formula; system; method; remark; result
OH-covered a-Ta2O5 with 4.7 OH nm⁻²; "reaction O-Ta(NMe2)4* + H2O → O-Ta(NMe2)3(OH)* + HNMe2 (co-reactant's ligand exchange; following O-H* + Ta(NMe2)5 → O-Ta(NMe2)4* + HNMe2; the grafted Ta is bonded to one O and one OH of the surface), in-plane supercell area 1.27 nm²"; HSE06-D3(BJ)//r²SCAN+rVV10; "r2SCAN+rVV10 missed its lab check on barriers; a barrierless path may exist; one patch of a glass that a learned potential made; the path ends above the lowest product, and the step's own rise may be far lower"; overall energy barrier including desorption (largest rise from any state to a later one) 0.85 eV
H-terminated Si(111) (one H per surface Si atom); etch step (*Si)3Si• + XeF2(g) → (*Si)3SiF + XeF(g) (the dangling bond taking F from XeF2), A_cell = 1.15 nm²; rev-vdW-DF2//r²SCAN+rVV10; "r2SCAN+rVV10 missed its lab check on barriers; no saddle was found; other bonds change too; semilocal DFT tends to lower or remove radicals' barriers"; overall energy barrier (largest increase from any state to a subsequent one, including desorption) 2.61 eV
inward F transport at the CsCl-type RuSi(110) surface terminated by both Ru and Si; 1.4 F atoms/nm², from the lowest-energy site within 2.15 Å below the surface to the lowest-energy site at a depth of 2.15–4.3 Å; BEEF-vdW on rescaled rev-vdW-DF2 geometries; "not checked against measurements; the shallow and deep sites lie at nearly one depth; a host atom moved far off its site; metastable, as a structure with a displaced host atom lies lower"; zero-point-exclusive overall barrier height 0.02 eV
hydroxylated low-quartz SiO2(0001) with 9.7 geminal Si-OH per nm²; etch step (*O)2Si(OH)2 + HF(g) + NH3(g) → (*O)SiF(OH)2 + *OH + NH3(g) (HF breaking the Si-O back bond, with NH3 as the proton's relay), 1.44 nm² slab cell; r²SCAN+rVV10; "this method missed its lab check on barriers; a better way to the gas may need less; a lower path may exist"; overall barrier including desorption (largest rise from any state to a later one) 1.86 eV
O migration at Pt(111) (toward the bulk); adsorbed oxygen at 10.6 atoms per nm² (5 per cell), only the most loosely bound atom below the surface, moving from its most favorable site at most 2.15 Å deep to the most favorable one between 2.15 and 4.3 Å deep; BEEF-vdW on rescaled rev-vdW-DF2 geometries; "not checked against measurements; the layer reconstructs the surface, and other reconstructions may be lower; the saddle leads to a state with a displaced host atom"; zero-point-exclusive overall barrier height 0.96 eV
hydroxyl-covered alpha-Al2O3(0001) with 15.3 OH groups per square nanometer in bridging positions; etch step *Al + *OH + HF(g) + H2O(g) → *Al-F + H2O(g) + H2O(g) (HF turning OH into H2O, with H2O as the proton's relay), 1.37 nm² slab cell; RPBE//r²SCAN+rVV10; "not checked against measurements; a better way to the gas may need less; a lower path may exist; a surface atom is also pulled from its site"; overall barrier including desorption (largest rise from any state to a later one) 1.86 eV
outward diffusion of F at the Rh(110) surface; 1.6 F atoms/nm², from its most stable site up to 2.15 Å deep to that on the surface; RPBE on rescaled rev-vdW-DF2 geometries; "not checked against measurements; a host atom moved far off its site; the saddle leads to a state with a displaced host atom"; zero-point-exclusive overall barrier height 0.32 eV
H diffusion into the stepped Ir(211) surface; most weakly bound H adatom at a coverage of 15.1 atoms/nm² (11 per cell), the rest remaining adsorbed, from its most stable surface site to its most stable subsurface site within 2.15 Å of the surface; r²SCAN+rVV10 on rescaled rev-vdW-DF2 geometries; "not checked against measurements; a lower route may have been missed"; zero-point-exclusive overall barrier height 1.41 eV
inward hopping of Cl at the Si termination of PtSi(011); axes b < a < c, 1.3 Cl atoms/nm², from its most stable site on the surface to that 2.37 to 4.73 Å deep; rev-vdW-DF2; "not checked against measurements; the saddle leads to a state with a displaced host atom"; zero-point-exclusive overall barrier height 6.79 eV
H diffusion toward the bulk at the (100) face of Ni in its ferromagnetic state; 1.8 H atoms/nm², from the lowest-energy site within 2.15 Å below the surface to the lowest-energy site at a depth of 2.15–4.3 Å; RPBE on rescaled rev-vdW-DF2 geometries; the same calculation in rev-vdW-DF2 missed its lab check; zero-point-exclusive overall barrier height 0.33 eV
outward diffusion of O at the stepped Ru(10-15) surface; the most weakly bound atom of an adsorbed layer of 14.8 O atoms/nm² (15 per cell), with the others left on the surface, from its most stable site 2.15 to 4.3 Å deep to that up to 2.15 Å deep; RPBE on rescaled rev-vdW-DF2 geometries; not checked against measurements; zero-point-exclusive overall barrier height 1.39 eV
outward S diffusion at the Si-terminated (10-11) facet of hexagonal MoSi2; initial state: most stable subsurface site down to 2.15 Å, final state: most stable surface site, 1.4 S atoms nm⁻²; RPBE on rescaled rev-vdW-DF2 geometries; "not checked against measurements; a host atom moved far off its site; metastable, as a structure with a displaced host atom lies over 1 eV lower; a lower minimum on the inner side makes the barrier from there higher; the saddle leads to a state with a displaced host atom"; zero-point-exclusive overall barrier height 0.04 eV
amorphous-state GaF3; ligand transfer F* + Hacac → acac* + HF, which hands acac to a top Ga atom (originally bonded to 5 F), 1.39 nm² slab cell; r²SCAN+rVV10; "this method missed its lab check on barriers; a lower path may exist; one site of one small amorphous model; other bonds change too; the product has a lower form"; overall barrier including desorption (largest rise from any state to a later one) 1.66 eV
outward oxygen transport at the (111)-oriented palladium surface; surface coverage of 10.1 O atoms per nm², 6 per supercell, most weakly adsorbed atom going from its most favorable site no deeper than 2.15 Å to its most favorable surface site, the rest left on the surface; rev-vdW-DF2; "not checked against measurements; a host atom moved far off its site; metastable, as a structure with a displaced host atom lies lower; the highest saddle may be that of a move along the surface; the saddle leads to a state with another adatom moved"; zero-point-exclusive overall barrier height 0.76 eV
diffusion of subsurface C toward the Al-terminated Al3Ta(110) surface; 1.4 C atoms/nm², from the lowest-energy site at a depth of 2.15–5 Å to the lowest-energy site within 2.15 Å below the surface; BEEF-vdW on rescaled rev-vdW-DF2 geometries; "not checked against measurements; a whole plane shifted sideways, so it may depend on the slab's size; a lower route may have been missed"; zero-point-exclusive overall barrier height 2.16 eV
pristine W(110) surface; "reaction F* + SiF3* → SiF4 (ligand's removal by a reducing agent's fragment; following SiF4 → SiF3* + F*; the grafted Si is bonded to three W of the surface), in-plane supercell area 1.13 nm²"; r²SCAN+rVV10; "not checked against measurements; a higher saddle may lie on the way; the saddle covers only part of the step"; overall energy barrier including desorption (largest rise from any state to a later one) 1.34 eV
H/Ge(111); reaction CH3(g) + H* → CH4(g) (abstraction by a radical) at a surface Ge atom, in-plane supercell area 1.25 nm²; RPBE//r²SCAN+rVV10; "r2SCAN+rVV10 missed its lab check on barriers; its electronic state is in doubt; no saddle was found"; overall energy barrier including desorption (largest rise from any state to a later one) 0.02 eV
inward diffusion of B at the Ni/Si-terminated NiSi(010) surface; axes b < a < c, 1.7 B atoms/nm², from its most stable site on the surface to that up to 2.15 Å deep; rev-vdW-DF2; not checked against measurements; "zero-point-exclusive overall barrier height 1.23 eV; zero-point vibrational energy (ZPVE) correction to the barrier height -0.03 eV; attempt frequency at 300 °C 7.7e+12 s⁻¹"
OH-covered a-InGaZnO4 with 6.9 OH nm⁻²; "reaction O-In(acac)2* + H2O → O-In(OH)(acac)* + Hacac (co-reactant's ligand exchange; following O-H* + In(acac)3 → O-In(acac)2* + Hacac; the grafted In is bonded to two O of the surface), in-plane supercell area 1.16 nm²"; RPBE//r²SCAN+rVV10; "r2SCAN+rVV10 missed its lab check on barriers; a higher saddle may lie on the way; one patch of a glass that a learned potential made; the path ends above the lowest product, and the step's own rise may be far lower"; overall energy barrier including desorption (largest rise from any state to a later one) 1.26 eV
diffusion of subsurface H toward the Sc-terminated ScSi(010) surface; axes c < a < b, the most weakly bound atom of an adsorbed layer of 10.3 H atoms/nm² (6 per cell), with the others left on the surface, from its most stable site up to 2.15 Å deep to that on the surface; BEEF-vdW on rescaled rev-vdW-DF2 geometries; not checked against measurements; zero-point-exclusive overall barrier height 0.41 eV
hydroxylated m-HfO2(-111) with 2.3 terminal and 2.3 bridging OH groups per nm²; "reaction O-H* + (O)2Hf(NMe2)2* → (O)3Hf(NMe2)* + HNMe2 (later ligand exchange; following O-H* + Hf(NMe2)4 → O-Hf(NMe2)3* + HNMe2 and then O-H* + O-Hf(NMe2)3* → (O)2Hf(NMe2)2* + HNMe2; the grafted Hf is bonded to four O of the surface), in-plane supercell area 1.31 nm²"; HSE06-D3(BJ)//r²SCAN+rVV10; "r2SCAN+rVV10 missed its lab check on barriers; may be largely strain; the path ends above the lowest product, and the step's own rise may be far lower"; overall energy barrier including desorption (largest rise from any state to a later one) 1.99 eV
α-AlF3(01-12) at the hexacoordinated surface site; ligand transfer F* + Ga(CH3)3 → CH3* + GaF(CH3)2, which hands CH3 to a top Al atom (originally bonded to 6 F), 1.92 nm² slab cell; ωB97M-V//r²SCAN+rVV10; "r2SCAN+rVV10 missed its lab check on barriers; a higher saddle may lie on the way; a more strongly bound state lies off this path; the barrier may be largely the molecule's release from another site; the saddle may be that of another motion"; overall barrier including desorption (largest rise from any state to a later one) 2.29 eV
AlN(0001) with F:Al(top) = 3:4; ligand transfer F* + BCl3 → Cl* + BFCl2, which hands Cl to a top Al atom (originally bonded to 3 N and 3 F), 1.33 nm² slab cell; rev-vdW-DF2//r²SCAN+rVV10; "r2SCAN+rVV10 missed its lab check on barriers; a higher saddle may lie on the way; a more strongly bound state lies off this path; the polar slab has an unscreened field"; overall barrier including desorption (largest rise from any state to a later one) 1.41 eV
H migration at Cu(100) (toward the bulk); adsorbed hydrogen at 15.4 atoms per nm² (9 per cell), only the most loosely bound atom below the surface, moving from its most favorable site at most 2.15 Å deep to the most favorable one between 2.15 and 4.3 Å deep; BEEF-vdW on rescaled rev-vdW-DF2 geometries; "not checked against measurements; a host atom moved far off its site; metastable, as a structure with another adatom moved lies lower; the saddle leads to a state with another adatom moved"; zero-point-exclusive overall barrier height 0.69 eV
inward diffusion of H at the ferromagnetic Co(0001) surface; the most weakly bound atom of an adsorbed layer of 14.7 H atoms/nm² (7 per cell), with the others left on the surface, from its most stable site up to 2.15 Å deep to that 2.15 to 4.3 Å deep; r²SCAN+rVV10 on rescaled rev-vdW-DF2 geometries; not checked against measurements; zero-point-exclusive overall barrier height 0.67 eV
hydroxylated (0001) slab of hexagonal La2O3 bearing 10.0 OH per square nanometer of surface; "reaction O-H* + O-Ta(NMe2)4* → (O)2Ta(NMe2)3* + HNMe2 (later ligand exchange; following O-H* + Ta(NMe2)5 → O-Ta(NMe2)4* + HNMe2; the grafted Ta is bonded to one O of the surface), in-plane supercell area 1.20 nm²"; r²SCAN+rVV10; "this method missed its lab check on barriers; the path ends above the lowest product, and the step's own rise may be far lower"; overall energy barrier including desorption (largest rise from any state to a later one) 1.12 eV
N migration at Mo(111) (toward the bulk); adsorbed nitrogen at 9.7 atoms per nm² (5 per cell), only the most loosely bound atom below the surface, moving from its most favorable site at most 2.15 Å deep to the most favorable one between 2.15 and 4.3 Å deep; RPBE on rescaled rev-vdW-DF2 geometries; "not checked against measurements; the layer reconstructs the surface, and other reconstructions may be lower; metastable, as a structure with one of the layer's atoms under the surface lies lower; a whole plane shifted sideways, so it may depend on the slab's size; a lower minimum on the outer side makes the barrier from there higher; the saddle leads to a state with another adatom moved"; zero-point-exclusive overall barrier height 1.04 eV
fluorinated hexagonal wurtzite (P6_3mc) ZnO(10-10) with 11.9 F/nm²; ligand transfer F* + Ga(CH3)3 → CH3* + GaF(CH3)2, which hands CH3 to a top Zn atom (originally bonded to 4 F and 1 O), 1.34 nm² slab cell; r²SCAN+rVV10; "this method missed its lab check on barriers; a higher saddle may lie on the way; a lower path may exist; a more strongly bound state lies off this path; the barrier may be largely the molecule's release from another site; the surface is metastable, as it has a lower form"; overall barrier including desorption (largest rise from any state to a later one) 1.52 eV
inward diffusion of N at the Si-terminated ZrSi2(021) surface; axes c < a < b, the most weakly bound atom of an adsorbed layer of 9.8 N atoms/nm² (6 per cell), with the others left on the surface, from its most stable site up to 2.58 Å deep to that 2.58 to 5.16 Å deep; BEEF-vdW on rescaled rev-vdW-DF2 geometries; "not checked against measurements; the layer reconstructs the surface, and other reconstructions may be lower; metastable, as a structure with one of the layer's atoms under the surface lies lower"; zero-point-exclusive overall barrier height 2.37 eV
outward O diffusion at Ti5Si3(0001) (Si/Ti termination); initial state: most stable site 2.15–4.3 Å deep, final state: most stable subsurface site down to 2.15 Å, moving atom: the most weakly adsorbed of 5 O per cell (10.4 nm⁻²), others remain adsorbed; RPBE on rescaled rev-vdW-DF2 geometries; not checked against measurements; zero-point-exclusive overall barrier height 2.48 eV
H-saturated diamond(111) surface with each top C bearing one H; etch step (*C)3CH + OH(g) → (*C)3C• + H2O(g) (OH• taking H), 0.88 nm² slab cell; HSE06-D3(BJ)//r²SCAN+rVV10; "this method missed its lab check on barriers; no saddle was found; semilocal DFT tends to lower or remove radicals' barriers"; overall barrier including desorption (largest rise from any state to a later one) 0.30 eV
N in-diffusion at Al/Ir-terminated IrAl(110); adsorbed nitrogen at 5.9 atoms per nm² (3 per cell), only the most loosely bound atom below the surface, moving from its most favorable site at most 2.15 Å deep to the most favorable one between 2.15 and 4.3 Å deep; RPBE on rescaled rev-vdW-DF2 geometries; "not checked against measurements; the layer reconstructs the surface, and other reconstructions may be lower"; zero-point-exclusive overall barrier height 2.14 eV